Simulation summary

Crystal & Symmetry & Case & Theory & Remark & Result & experiment \\
\hline
Co3CuNi4 & P4/mmm & on the lattice of Co3CuAl4 & mBEEF & - & density of states within about 0.2 eV of the Fermi level 0.953 states/eV per atom; spin polarisation near the Fermi level -66.66 %; largest spin moment on one atom 2.044 μB & - \\
AlLiCu₄ & No. 12 & under uniaxial strain of +2% in the [001] direction & vdW-DF2 & - & density of states within about 0.2 eV of the Fermi level 0.305 states/eV per atom; energy relative to the unstrained cell 0.853 meV/atom; uniaxial stress, positive in tension 0.759 GPa & - \\
NbCs₂I₆ & No. 225 & -1.2% (110) biaxial strain & DFT (r2SCAN) & doubtful: a missing or small moment may come from starting with too little spin, or none & density of states within about 0.2 eV of the Fermi level 1.130 states/eV per atom & - \\
Ag₃NiIr₂ & No. 12 & - & r2SCAN+rVV10 & - & density of states within about 0.2 eV of the Fermi level 1.123 states/eV per atom & - \\
Fe3Al & Fm-3m & +1.5% uniaxial strain along [110] & DFT (PBEsol) & - & density of states within about 0.2 eV of the Fermi level 0.893 states/eV per atom; mean Fermi velocity 2.414 10⁵ m/s; spin polarisation near the Fermi level -38.72 %; largest spin moment on one atom 2.318 μB; magnetocrystalline anisotropy (positive for an easy axis) 0.014 meV/atom; magnetocrystalline anisotropy per volume (positive for an easy axis) 0.196 MJ/m³ & unstrained Fe3Al (D03, Fm-3m): ordered moment = 1.46 μB (for Fe, Fe1 site), magnetic anisotropy constant = -0.008 MJ/m³ (300 K, ordered) \\
ScTi2MnO6 & R3 & - & MS0 & - & density of states within about 0.2 eV of the Fermi level 0.416 states/eV per atom; spin polarisation near the Fermi level 99.53 %; largest spin moment on one atom 4.503 μB & - \\
AlNi₄U & No. 216 & - & rVV10 & - & density of states within about 0.2 eV of the Fermi level 1.640 states/eV per atom & - \\
Al₄MnCo₂ & No. 107 & - & hybrid DFT (HSE06) & not the ground state; doubtful & density of states within about 0.2 eV of the Fermi level 0.412 states/eV per atom & - \\
Mn₂V₂C₃ & No. 12 & - & AM05 & - & density of states within about 0.2 eV of the Fermi level 0.760 states/eV per atom; spin polarisation near the Fermi level 16.15 %; largest spin moment on one atom 1.944 μB & - \\
In2SnP & P63/mmc & - & DFT (r2SCAN) & - & density of states within about 0.2 eV of the Fermi level 0.386 states/eV per atom & - \\
ZnCuPtSr & No. 160 & - & DFT-LDA & - & density of states within about 0.2 eV of the Fermi level 0.372 states/eV per atom; mean Fermi velocity 6.211 10⁵ m/s & - \\
NbHf₂Sb & No. 40 & in the Ti₂NbSb lattice & DFT (PBEsol) & - & density of states within about 0.2 eV of the Fermi level 1.059 states/eV per atom & - \\
InRh₆Ir & No. 123 & - & r2SCAN+SOC & - & density of states within about 0.2 eV of the Fermi level 0.866 states/eV per atom & - \\
Y₃Sb₂Se & No. 71 & - & DFT (r2SCAN) & - & density of states within about 0.2 eV of the Fermi level 0.286 states/eV per atom; shear modulus (Hill average) 43.25 GPa; Young's modulus (Hill average) 107.2 GPa; Poisson's ratio (Hill average) 0.240; longitudinal speed of sound in a polycrystal 4.654 km/s; transverse speed of sound in a polycrystal 2.723 km/s & - \\
MoHf₂Cd & No. 123 & - & LAK & - & density of states within about 0.2 eV of the Fermi level 0.662 states/eV per atom; mean Fermi velocity 3.751 10⁵ m/s & - \\
AlCo₃WHf₂Ge₂ & No. 6 & - & DFT (PBEsol) & - & density of states within about 0.2 eV of the Fermi level 0.613 states/eV per atom & - \\
Sc2V3Rh & R-3m & - & AM05 & - & density of states within about 0.2 eV of the Fermi level 1.586 states/eV per atom & - \\
RuNi & No. 221 & - & r2SCAN+SOC & - & density of states within about 0.2 eV of the Fermi level 1.092 states/eV per atom & - \\
NiRh₄Sr₂P₃ & No. 115 & +2% (100) biaxial strain & DFT (PBEsol) & - & density of states within about 0.2 eV of the Fermi level 0.744 states/eV per atom; spin polarisation near the Fermi level -0.91 %; largest spin moment on one atom 0.296 μB; mean in-plane stress, positive in tension 3.375 GPa & - \\
PtPd₄Se & No. 12 & - & TM & - & density of states within about 0.2 eV of the Fermi level 0.755 states/eV per atom & - \\
orthorhombic tungsten diphosphide & - & [001], [100] shear strain component = +6.75% & DFT (PBEsol) & - & density of states within about 0.2 eV of the Fermi level 0.180 states/eV per atom; energy relative to the unstrained cell 33.42 meV/atom; shear stress 10.76 GPa & - \\
Ta₃TiB₄ & No. 25 & under uniaxial strain of +1.2% in the [001] direction & DFT (r2SCAN) & - & density of states within about 0.2 eV of the Fermi level 0.235 states/eV per atom; energy relative to the unstrained cell 2.322 meV/atom; uniaxial stress, positive in tension 5.525 GPa & - \\
Co₆RhRu₃ & No. 156 & under uniaxial strain of +4.5% in the [1-100] direction & DFT (PBEsol) & - & density of states within about 0.2 eV of the Fermi level 1.098 states/eV per atom; spin polarisation near the Fermi level -10.75 %; largest spin moment on one atom 1.686 μB; energy relative to the unstrained cell 32.95 meV/atom; uniaxial stress, positive in tension 15.17 GPa & - \\
HfTa₂S₂Se₄ & No. 156 & under 4 GPa & r2SCAN+rVV10 & - & density of states within about 0.2 eV of the Fermi level 0.544 states/eV per atom & - \\
Ni₃PdB₂ & No. 42 & under uniaxial strain of +1% in the [100] direction & DFT (r2SCAN) & - & density of states within about 0.2 eV of the Fermi level 0.540 states/eV per atom; energy relative to the unstrained cell 0.657 meV/atom; uniaxial stress, positive in tension 2.462 GPa & - \\
211 MAX phase vanadium aluminium carbide & - & - & vdW-DF2 & - & density of states within about 0.2 eV of the Fermi level 0.635 states/eV per atom & - \\
lithium tetrathioantimonate & No. 139 & under 6 GPa & EV93 & doubtful: the average over energy may be far from the value at the Fermi level itself, and can even change the other way & density of states within about 0.2 eV of the Fermi level 0.440 states/eV per atom & - \\
Ni₃Cr & No. 47 & +0.5% (001) biaxial strain & DFT-LDA & - & density of states within about 0.2 eV of the Fermi level 1.255 states/eV per atom; mean Fermi velocity 2.550 10⁵ m/s; largest spin moment on one atom 0.001 μB; energy relative to the unstrained cell 0.921 meV/atom; mean in-plane stress, positive in tension 2.854 GPa & - \\
Au₂Sr & No. 191 & - & OFR2 & - & density of states within about 0.2 eV of the Fermi level 0.308 states/eV per atom; mean Fermi velocity 8.106 10⁵ m/s & - \\
MgCrCo2B4 & Pmmm & - & DFT (r2SCAN) & - & density of states within about 0.2 eV of the Fermi level 0.451 states/eV per atom & - \\
eta2-CuAl & No. 12 & +2.25% (001) biaxial strain & TPSS & - & density of states within about 0.2 eV of the Fermi level 0.213 states/eV per atom & - \\
TiAl3-type Pd₃Ta & - & +2.4% [100] uniaxial strain, lateral dimensions fixed & r2SCAN-L & - & density of states within about 0.2 eV of the Fermi level 0.385 states/eV per atom; mean Fermi velocity 5.081 10⁵ m/s & - \\